Relaxed structures from a DFT study of these cases:
- a Si vacancy with added 3 H near the interface of pseudomorphic Si0.75Ge0.25 on Si(001)
- a Si vacancy near the interface of pseudomorphic Si0.75Ge0.25 on Si(001)

They can include metastable forms and reference structures, such as a clean host or a free molecule. Learned potentials proposed many of the starting structures, and made any amorphous part.

A periodic cell (Ge30H3Si209, charge +1), relaxed in r2SCAN:
242
Lattice="12.174 0 0 0 12.174 0 0 0 32.9198" pbc="T T T"
Si 7.911 0.605 0.682
Si 11.561 1.859 0.687
Si 3.037 3.038 0.706
Si 6.678 4.293 0.687
Ge 10.342 5.482 0.708
Si 1.828 6.691 0.707
Si 5.467 7.932 0.705
Ge 9.117 9.141 0.71
Ge 0.626 10.313 0.685
Si 4.267 11.571 0.712
Ge 0.009 0.031 2.078
Si 3.656 1.222 2.075
Ge 7.308 2.45 2.077
Si 10.968 3.642 2.095
Si 2.406 4.856 2.055
Si 6.104 6.115 2.053
Si 9.747 7.316 2.112
Si 1.228 8.49 2.103
Si 4.854 9.746 2.084
Si 8.467 10.987 2.08
Si 0.601 4.281 3.449
Ge 4.246 5.505 3.432
Si 7.909 6.72 3.433
Si 1.858 0.615 3.457
Si 5.467 1.807 3.453
Si 9.162 3.042 3.463
Si 11.576 7.904 3.466
Si 3.037 9.146 3.462
Si 6.668 10.364 3.455
Ge 10.301 11.58 3.483
Si 6.085 0.017 4.833
Ge 8.531 4.887 4.844
Si 0.003 6.086 4.84
Si 3.606 7.327 4.833
Si 7.293 8.529 4.785
Si 10.965 9.723 4.812
Si 2.459 10.987 4.82
Si 9.723 1.262 4.878
Ge 1.204 2.44 4.856
Ge 4.864 3.634 4.867
Si 7.891 0.663 6.204
Si 6.703 4.264 6.248
Si 10.384 5.474 6.235
Si 1.814 6.693 6.211
Ge 5.474 7.898 6.191
Ge 9.134 9.095 6.191
Ge 0.605 10.381 6.205
Si 4.26 11.626 6.194
Si 11.534 1.83 6.262
Si 3.024 3.054 6.267
Si 12.171 0.036 7.638
Si 3.643 1.236 7.613
Si 7.299 2.459 7.616
Si 10.965 3.666 7.626
Si 2.416 4.88 7.602
Si 6.075 6.065 7.607
Si 9.729 7.261 7.6
Si 1.187 8.512 7.558
Ge 4.876 9.798 7.589
Ge 8.549 11.008 7.588
Si 7.902 6.677 8.941
Si 1.832 0.63 8.989
Si 5.479 1.85 8.971
Si 9.134 3.028 8.979
Si 0.615 4.27 8.997
Si 4.247 5.463 8.953
Ge 11.552 7.922 8.996
Ge 2.978 9.162 8.962
Si 6.721 10.395 8.958
Si 10.375 11.585 9.019
Si 8.516 4.89 10.335
Ge 7.342 8.559 10.318
Ge 6.106 0.032 10.382
Si 9.73 1.227 10.373
Si 1.244 2.451 10.354
Si 4.81 3.664 10.369
Si 0.028 6.082 10.377
Ge 3.615 7.286 10.354
Si 10.954 9.77 10.407
Si 2.378 10.984 10.372
Si 6.755 4.043 11.564
Si 5.491 7.917 11.632
Ge 10.338 5.517 11.749
Si 7.942 0.638 11.779
Ge 11.59 1.795 11.752
Si 3.026 3.029 11.774
Si 1.811 6.668 11.791
Si 9.138 9.173 11.771
Si 0.612 10.339 11.768
Ge 4.23 11.533 11.77
H 5.946 6.642 12.25
Si 9.745 7.364 13.146
Si 1.259 8.523 13.124
Si 3.608 1.206 13.15
Si 7.299 2.468 13.181
Ge 10.935 3.649 13.18
Si 2.39 4.836 13.153
Ge 4.909 9.648 13.186
Si 8.532 10.98 13.163
Si 0.01 12.128 13.165
H 5.275 5.683 13.726
H 6.956 6.237 13.755
Si 1.826 0.555 14.527
Ge 5.448 1.806 14.546
Si 0.612 4.236 14.536
Ge 11.592 7.948 14.519
Si 10.36 11.547 14.526
Si 9.099 3.069 14.561
Si 4.132 5.389 14.615
Si 8.055 6.713 14.62
Si 3.038 9.079 14.551
Si 6.746 10.332 14.552
Ge 9.72 1.206 15.921
Ge 1.227 2.401 15.928
Ge 0.019 6.063 15.941
Si 3.647 7.279 15.932
Si 7.332 8.521 15.933
Si 10.953 9.762 15.933
Si 2.442 10.921 15.902
Si 6.085 12.126 15.927
Si 4.85 3.634 15.976
Si 8.549 4.866 15.966
Si 7.88 0.579 17.309
Si 11.559 1.813 17.326
Si 3.059 3.015 17.34
Si 6.697 4.262 17.294
Si 10.354 5.446 17.338
Si 1.857 6.688 17.329
Si 5.49 7.895 17.272
Si 9.145 9.126 17.301
Si 0.616 10.342 17.282
Si 4.253 11.535 17.279
Si 4.87 9.717 18.644
Si 3.656 1.18 18.668
Si 7.298 2.425 18.652
Si 10.966 3.632 18.689
Si 2.443 4.852 18.68
Si 6.09 6.082 18.657
Si 9.745 7.296 18.663
Si 1.218 8.52 18.66
Si 8.52 10.941 18.667
Si 0.004 12.155 18.662
Si 1.827 0.59 20.026
Si 5.481 1.81 20.02
Si 9.124 3.025 20.023
Si 0.617 4.248 20.038
Si 4.27 5.469 20.026
Si 7.915 6.689 20.018
Si 11.571 7.904 20.021
Si 3.047 9.121 20.016
Si 6.691 10.329 20.015
Si 10.35 11.551 20.021
Si 9.74 1.203 21.381
Si 1.224 2.419 21.387
Si 4.874 3.639 21.381
Si 8.521 4.859 21.376
Si 0.003 6.08 21.384
Si 3.653 7.296 21.38
Si 7.302 8.51 21.381
Si 10.956 9.727 21.382
Si 2.438 10.942 21.384
Si 6.091 12.159 21.377
Si 7.915 0.594 22.739
Si 11.566 1.817 22.739
Si 3.048 3.035 22.741
Si 6.698 4.25 22.739
Si 10.347 5.469 22.736
Si 1.828 6.69 22.741
Si 5.478 7.904 22.74
Si 9.129 9.121 22.74
Si 0.609 10.337 22.74
Si 4.264 11.557 22.738
Si 3.655 1.21 24.099
Si 7.307 2.423 24.096
Si 10.957 3.645 24.097
Si 2.436 4.863 24.098
Si 6.087 6.078 24.097
Si 9.738 7.295 24.097
Si 1.217 8.514 24.101
Si 4.871 9.732 24.098
Si 8.523 10.947 24.102
Si 0 12.166 24.099
Si 1.826 0.606 25.456
Si 5.48 1.819 25.456
Si 9.131 3.035 25.456
Si 0.608 4.258 25.456
Si 4.261 5.473 25.455
Si 7.913 6.688 25.456
Si 11.563 7.907 25.457
Si 3.044 9.128 25.455
Si 6.695 10.341 25.458
Si 10.349 11.56 25.459
Si 9.74 1.214 26.819
Si 1.217 2.434 26.815
Si 4.87 3.647 26.813
Si 8.519 4.861 26.815
Si 12.172 6.083 26.817
Si 3.651 7.301 26.811
Si 7.306 8.515 26.814
Si 10.956 9.734 26.817
Si 2.435 10.956 26.814
Si 6.086 12.168 26.816
Si 7.909 0.606 28.174
Si 11.567 1.828 28.177
Si 3.045 3.044 28.173
Si 6.692 4.256 28.175
Si 10.344 5.472 28.173
Si 1.826 6.697 28.172
Si 5.478 7.908 28.168
Si 9.129 9.13 28.175
Si 0.61 10.348 28.172
Si 4.258 11.566 28.175
Si 0.004 0.001 29.53
Si 3.651 1.221 29.535
Si 7.298 2.43 29.535
Si 10.955 3.653 29.541
Si 2.436 4.873 29.53
Si 6.078 6.083 29.53
Si 9.732 7.299 29.528
Si 1.22 8.524 29.531
Si 4.871 9.734 29.524
Si 8.52 10.958 29.534
Si 1.827 0.611 30.893
Si 5.473 1.829 30.901
Si 9.123 3.042 30.893
Si 0.615 4.268 30.892
Si 4.255 5.482 30.899
Si 7.901 6.699 30.885
Si 11.562 7.91 30.877
Si 3.052 9.127 30.889
Si 6.689 10.351 30.888
Si 10.35 11.575 30.886
Si 8.493 4.869 32.237
Si 0.018 6.102 32.244
Si 7.273 8.518 32.241
Si 10.95 9.738 32.219
Si 2.471 10.963 32.239
Si 6.083 0 32.256
Si 9.74 1.22 32.257
Si 1.219 2.441 32.252
Si 4.856 3.657 32.262
Si 3.648 7.308 32.266

A periodic cell (Ge30H3Si209, charge -1), relaxed in r2SCAN:
242
Lattice="12.174 0 0 0 12.174 0 0 0 32.9198" pbc="T T T"
Si 7.914 0.597 0.69
Si 11.564 1.851 0.694
Si 3.038 3.03 0.713
Si 6.681 4.284 0.694
Ge 10.344 5.475 0.716
Si 1.83 6.68 0.709
Si 5.47 7.922 0.709
Ge 9.122 9.132 0.716
Ge 0.629 10.307 0.693
Si 4.271 11.561 0.715
Ge 0.014 0.023 2.089
Si 3.662 1.211 2.079
Ge 7.311 2.441 2.086
Si 10.971 3.633 2.104
Si 2.409 4.848 2.064
Si 6.106 6.105 2.06
Si 9.75 7.307 2.122
Si 1.23 8.475 2.107
Si 4.857 9.734 2.089
Si 8.471 10.976 2.088
Ge 4.25 5.493 3.444
Si 7.911 6.708 3.442
Si 1.869 0.603 3.465
Si 5.47 1.793 3.463
Si 9.166 3.031 3.475
Si 0.604 4.272 3.46
Si 11.581 7.893 3.476
Si 3.039 9.126 3.465
Si 6.672 10.347 3.462
Ge 10.306 11.565 3.494
Si 3.615 7.315 4.847
Si 7.294 8.513 4.798
Si 10.97 9.708 4.827
Si 2.463 10.963 4.82
Si 6.088 12.171 4.839
Si 9.724 1.244 4.887
Ge 1.22 2.43 4.862
Ge 4.872 3.622 4.88
Ge 8.534 4.875 4.856
Si 0.006 6.076 4.857
Si 7.893 0.638 6.214
Si 1.821 6.681 6.228
Ge 5.48 7.882 6.216
Ge 9.136 9.08 6.205
Ge 0.616 10.361 6.221
Si 4.259 11.594 6.194
Si 11.547 1.817 6.258
Si 3.032 3.048 6.286
Si 6.708 4.251 6.266
Si 10.384 5.466 6.253
Si 0 0.023 7.642
Si 3.648 1.203 7.6
Si 7.305 2.43 7.614
Si 10.978 3.641 7.619
Si 2.438 4.881 7.629
Si 6.082 6.048 7.633
Si 9.716 7.248 7.623
Si 1.21 8.5 7.585
Ge 4.879 9.781 7.615
Ge 8.533 10.977 7.612
Si 1.834 0.621 8.99
Si 5.466 1.818 8.954
Si 9.153 3.013 8.966
Si 0.618 4.267 9
Si 4.26 5.461 9.002
Si 7.899 6.664 8.984
Ge 11.555 7.912 8.999
Ge 3.006 9.116 9.011
Si 6.723 10.333 9.008
Si 10.375 11.566 9.02
Si 4.852 3.608 10.331
Si 8.517 4.822 10.302
Ge 6.11 0.009 10.374
Si 9.73 1.204 10.364
Si 1.255 2.45 10.358
Si 0.034 6.079 10.387
Ge 7.245 8.484 10.414
Si 10.948 9.754 10.413
Si 2.389 10.978 10.37
Ge 3.74 7.295 10.458
Si 6.72 4.151 11.629
Ge 11.588 1.792 11.741
Ge 10.317 5.505 11.728
Si 7.947 0.614 11.788
Si 3.046 3.06 11.757
Si 1.834 6.686 11.774
Si 9.118 9.146 11.759
Si 0.612 10.339 11.762
Ge 4.224 11.562 11.779
Si 5.583 7.664 11.937
H 6.308 5.428 12.289
Si 3.604 1.242 13.135
Si 7.312 2.444 13.12
Si 2.399 4.861 13.143
Si 9.732 7.35 13.136
Si 1.266 8.528 13.121
Ge 4.913 9.642 13.117
Si 8.53 10.954 13.147
Ge 10.933 3.651 13.169
Si 0.01 12.131 13.158
H 5.198 5.927 13.716
H 6.87 6.451 13.758
Si 1.827 0.575 14.513
Ge 5.463 1.833 14.519
Si 9.077 3.074 14.533
Si 0.614 4.248 14.516
Ge 11.583 7.956 14.5
Si 3.054 9.115 14.531
Si 6.715 10.352 14.53
Si 10.351 11.554 14.51
Si 4.123 5.448 14.618
Si 8.03 6.755 14.624
Ge 9.714 1.222 15.902
Ge 1.224 2.417 15.914
Si 4.857 3.664 15.94
Si 8.533 4.881 15.934
Ge 0.016 6.075 15.926
Si 3.622 7.315 15.936
Si 7.33 8.562 15.934
Si 10.95 9.773 15.92
Si 2.438 10.938 15.888
Si 6.083 12.15 15.906
Si 7.875 0.598 17.295
Si 11.553 1.829 17.311
Si 3.066 3.039 17.312
Si 6.693 4.279 17.279
Si 10.339 5.46 17.312
Si 1.841 6.713 17.329
Si 5.484 7.918 17.262
Si 9.14 9.155 17.3
Si 0.612 10.361 17.27
Si 4.253 11.556 17.264
Si 3.655 1.202 18.65
Si 7.295 2.443 18.64
Si 6.085 6.101 18.643
Si 9.739 7.311 18.647
Si 4.866 9.737 18.634
Si 10.959 3.65 18.672
Si 2.441 4.869 18.663
Si 1.206 8.541 18.657
Si 8.519 10.967 18.664
Si -0.001 12.173 18.651
Si 1.826 0.606 20.011
Si 5.478 1.825 20.009
Si 9.121 3.042 20.012
Si 0.614 4.261 20.021
Si 4.267 5.483 20.014
Si 7.911 6.704 20.006
Si 11.559 7.919 20.014
Si 3.043 9.137 20.007
Si 6.687 10.346 20.008
Si 10.348 11.571 20.017
Si 6.087 0 21.37
Si 9.738 1.221 21.376
Si 1.221 2.433 21.375
Si 4.871 3.653 21.371
Si 8.518 4.874 21.367
Si 0 6.092 21.373
Si 3.65 7.309 21.369
Si 7.299 8.524 21.372
Si 10.949 9.742 21.376
Si 2.435 10.958 21.374
Si 7.912 0.606 22.733
Si 11.565 1.829 22.733
Si 3.046 3.045 22.733
Si 6.696 4.261 22.731
Si 10.346 5.48 22.728
Si 1.826 6.7 22.732
Si 5.475 7.914 22.732
Si 9.124 9.132 22.735
Si 0.606 10.348 22.732
Si 4.261 11.569 22.732
Si 12.172 0.001 24.093
Si 3.653 1.22 24.093
Si 7.305 2.434 24.091
Si 10.956 3.655 24.092
Si 2.434 4.872 24.091
Si 6.085 6.087 24.091
Si 9.737 7.304 24.091
Si 1.215 8.524 24.094
Si 4.869 9.742 24.091
Si 8.52 10.957 24.097
Si 1.825 0.612 25.452
Si 5.479 1.826 25.452
Si 9.13 3.042 25.452
Si 0.608 4.264 25.452
Si 4.26 5.478 25.451
Si 7.912 6.693 25.451
Si 11.563 7.913 25.453
Si 3.042 9.134 25.451
Si 6.693 10.347 25.454
Si 10.347 11.566 25.455
Si 6.084 -0.001 26.814
Si 9.739 1.218 26.817
Si 1.217 2.438 26.813
Si 4.869 3.651 26.811
Si 8.518 4.866 26.813
Si 12.172 6.088 26.815
Si 3.651 7.306 26.808
Si 7.305 8.52 26.811
Si 10.956 9.739 26.814
Si 2.435 10.96 26.811
Si 7.909 0.607 28.174
Si 11.566 1.829 28.176
Si 3.045 3.045 28.172
Si 6.692 4.257 28.174
Si 10.344 5.473 28.172
Si 1.827 6.698 28.171
Si 5.478 7.909 28.167
Si 9.13 9.131 28.173
Si 0.611 10.349 28.171
Si 4.258 11.566 28.175
Si 0.005 0 29.532
Si 3.651 1.22 29.536
Si 7.298 2.43 29.537
Si 10.955 3.652 29.541
Si 2.436 4.872 29.531
Si 6.079 6.083 29.531
Si 9.733 7.3 29.529
Si 1.221 8.524 29.532
Si 4.872 9.734 29.525
Si 8.521 10.958 29.535
Si 1.828 0.608 30.897
Si 5.474 1.825 30.904
Si 9.124 3.038 30.896
Si 0.615 4.263 30.893
Si 4.256 5.478 30.901
Si 7.903 6.694 30.887
Si 11.564 7.907 30.88
Si 3.054 9.124 30.892
Si 6.692 10.347 30.89
Si 10.352 11.571 30.889
Si 8.495 4.865 32.242
Si 0.019 6.096 32.247
Si 7.276 8.513 32.245
Si 10.954 9.733 32.224
Si 2.473 10.958 32.243
Si 9.742 1.216 32.262
Si 1.22 2.436 32.257
Si 4.857 3.652 32.267
Si 3.65 7.302 32.269
Si 6.087 12.169 32.26

A periodic cell (Ge30H3Si209, charge -1), relaxed in r2SCAN:
242
Lattice="12.174 0 0 0 12.174 0 0 0 32.9198" pbc="T T T"
Si 7.915 0.598 0.688
Si 11.564 1.852 0.693
Si 3.039 3.03 0.711
Si 6.681 4.285 0.692
Ge 10.345 5.475 0.714
Si 1.83 6.681 0.708
Si 5.471 7.923 0.707
Ge 9.123 9.133 0.714
Ge 0.63 10.307 0.691
Si 4.271 11.562 0.715
Ge 0.014 0.024 2.086
Si 3.662 1.213 2.078
Ge 7.311 2.442 2.084
Si 10.972 3.634 2.103
Si 2.409 4.848 2.063
Si 6.107 6.106 2.058
Si 9.751 7.308 2.12
Si 1.23 8.476 2.105
Si 4.858 9.735 2.088
Si 8.473 10.977 2.086
Ge 4.25 5.494 3.442
Si 7.912 6.709 3.44
Si 1.867 0.605 3.463
Si 5.47 1.796 3.462
Si 9.166 3.033 3.473
Si 0.605 4.273 3.46
Si 11.582 7.893 3.475
Si 3.039 9.128 3.463
Si 6.673 10.35 3.46
Ge 10.307 11.567 3.493
Si 6.089 0 4.837
Si 3.613 7.316 4.844
Si 7.297 8.516 4.794
Si 10.971 9.709 4.826
Si 2.462 10.965 4.818
Si 9.727 1.248 4.885
Ge 1.217 2.429 4.863
Ge 4.871 3.623 4.879
Ge 8.536 4.878 4.855
Si 0.006 6.076 4.856
Si 7.894 0.646 6.21
Si 1.822 6.681 6.227
Ge 5.481 7.883 6.207
Ge 9.137 9.079 6.205
Ge 0.615 10.366 6.22
Si 4.258 11.601 6.19
Si 11.546 1.819 6.263
Si 3.031 3.047 6.285
Si 6.71 4.251 6.263
Si 10.386 5.465 6.253
Si 0 0.023 7.646
Si 3.65 1.207 7.604
Si 7.308 2.435 7.617
Si 10.976 3.643 7.626
Si 2.429 4.876 7.628
Si 6.084 6.052 7.624
Si 9.724 7.248 7.623
Si 1.201 8.499 7.58
Ge 4.881 9.784 7.602
Ge 8.55 10.99 7.599
Si 1.834 0.628 8.992
Si 5.469 1.829 8.957
Si 9.15 3.017 8.975
Si 0.614 4.269 9.011
Si 4.266 5.443 8.986
Si 7.905 6.647 8.978
Ge 11.556 7.911 9.011
Ge 2.995 9.143 8.994
Si 6.726 10.372 8.978
Si 10.379 11.566 9.031
Si 4.853 3.612 10.345
Si 8.524 4.825 10.325
Ge 7.338 8.537 10.346
Ge 6.119 0.023 10.379
Si 9.734 1.206 10.371
Si 1.251 2.452 10.366
Si 0.016 6.074 10.403
Ge 3.649 7.271 10.397
Si 10.949 9.751 10.426
Si 2.379 10.986 10.378
Si 6.733 4.119 11.643
Si 5.477 8.007 11.707
Si 7.96 0.599 11.796
Ge 11.587 1.798 11.753
Si 3.043 3.064 11.762
Ge 10.306 5.525 11.762
Si 1.809 6.683 11.798
Si 9.146 9.124 11.802
Si 0.61 10.341 11.774
Ge 4.214 11.601 11.771
H 6.41 5.268 12.509
H 5.989 6.945 12.596
Si 7.332 2.417 13.132
Si 1.246 8.531 13.135
Si 3.605 1.257 13.154
Ge 10.932 3.656 13.181
Si 2.424 4.866 13.154
Si 9.63 7.31 13.214
Ge 4.883 9.752 13.192
Si 8.534 10.945 13.156
Si 0.006 12.133 13.167
H 5.386 5.856 13.934
Si 7.744 6.652 14.438
Si 1.824 0.576 14.523
Ge 5.472 1.831 14.532
Si 0.623 4.259 14.522
Ge 11.542 7.944 14.49
Si 10.35 11.554 14.524
Si 9.073 3.097 14.555
Si 4.148 5.446 14.64
Si 3.029 9.105 14.553
Si 6.747 10.335 14.569
Ge 9.712 1.232 15.906
Ge 1.222 2.421 15.921
Si 8.499 4.961 15.874
Ge 0 6.08 15.93
Si 7.35 8.463 15.873
Si 10.939 9.762 15.925
Si 2.432 10.94 15.903
Si 6.091 12.145 15.921
Si 4.857 3.656 15.964
Si 3.627 7.31 15.955
Si 7.881 0.599 17.307
Si 11.55 1.83 17.316
Si 3.062 3.031 17.323
Si 6.713 4.285 17.266
Si 10.309 5.451 17.291
Si 1.83 6.711 17.328
Si 5.504 7.921 17.253
Si 9.111 9.139 17.277
Si 0.6 10.357 17.274
Si 4.256 11.55 17.272
Si 7.299 2.452 18.638
Si 6.084 6.096 18.634
Si 9.735 7.307 18.631
Si 4.873 9.728 18.634
Si 3.655 1.196 18.658
Si 10.954 3.658 18.667
Si 2.438 4.868 18.665
Si 1.204 8.538 18.66
Si 8.521 10.954 18.657
Si 12.17 12.173 18.653
Si 1.824 0.602 20.015
Si 5.483 1.827 20.007
Si 9.124 3.041 20.013
Si 0.61 4.258 20.02
Si 4.269 5.482 20.011
Si 7.91 6.702 19.999
Si 11.551 7.916 20.008
Si 3.046 9.134 20.005
Si 6.691 10.347 20.007
Si 10.343 11.569 20.016
Si 6.089 0 21.368
Si 9.739 1.22 21.375
Si 1.221 2.433 21.376
Si 4.87 3.652 21.369
Si 8.517 4.875 21.364
Si 12.171 6.091 21.369
Si 3.65 7.306 21.368
Si 7.3 8.521 21.368
Si 10.949 9.739 21.373
Si 2.436 10.953 21.374
Si 7.914 0.606 22.732
Si 11.565 1.828 22.733
Si 3.046 3.043 22.732
Si 6.696 4.261 22.729
Si 10.344 5.479 22.726
Si 1.824 6.699 22.729
Si 5.476 7.913 22.729
Si 9.124 9.131 22.732
Si 0.605 10.345 22.73
Si 4.262 11.568 22.73
Si 12.173 0 24.091
Si 3.653 1.218 24.092
Si 7.305 2.433 24.089
Si 10.956 3.655 24.091
Si 2.433 4.871 24.088
Si 6.085 6.086 24.089
Si 9.737 7.303 24.09
Si 1.215 8.522 24.093
Si 4.869 9.74 24.089
Si 8.52 10.956 24.095
Si 1.825 0.611 25.45
Si 4.259 5.478 25.448
Si 7.912 6.693 25.45
Si 3.043 9.133 25.449
Si 5.48 1.825 25.45
Si 9.13 3.041 25.45
Si 0.608 4.264 25.451
Si 11.562 7.912 25.451
Si 6.693 10.346 25.453
Si 10.348 11.565 25.453
Si 9.739 1.218 26.815
Si 1.217 2.438 26.811
Si 4.869 3.651 26.808
Si 8.518 4.865 26.811
Si 12.172 6.088 26.814
Si 3.651 7.305 26.806
Si 7.305 8.519 26.81
Si 10.956 9.739 26.812
Si 2.435 10.959 26.809
Si 6.085 12.173 26.812
Si 7.91 0.607 28.172
Si 11.567 1.829 28.174
Si 3.045 3.045 28.17
Si 6.692 4.256 28.172
Si 10.344 5.473 28.171
Si 1.827 6.698 28.169
Si 5.478 7.909 28.165
Si 9.13 9.131 28.172
Si 0.611 10.348 28.169
Si 4.259 11.566 28.173
Si 0.005 0 29.53
Si 3.652 1.22 29.535
Si 7.299 2.43 29.535
Si 10.956 3.652 29.539
Si 2.437 4.872 29.529
Si 6.079 6.083 29.529
Si 9.734 7.299 29.527
Si 1.222 8.524 29.53
Si 4.873 9.734 29.524
Si 8.521 10.958 29.534
Si 1.828 0.608 30.895
Si 5.474 1.826 30.903
Si 9.124 3.038 30.894
Si 0.616 4.263 30.892
Si 4.257 5.478 30.899
Si 7.903 6.695 30.885
Si 11.564 7.907 30.878
Si 3.054 9.124 30.89
Si 6.692 10.347 30.889
Si 10.352 11.572 30.887
Si 8.496 4.865 32.24
Si 0.02 6.096 32.245
Si 7.277 8.513 32.244
Si 10.954 9.734 32.222
Si 2.474 10.959 32.241
Si 9.743 1.217 32.26
Si 1.22 2.436 32.255
Si 4.858 3.652 32.265
Si 3.651 7.302 32.267
Si 6.087 12.169 32.259
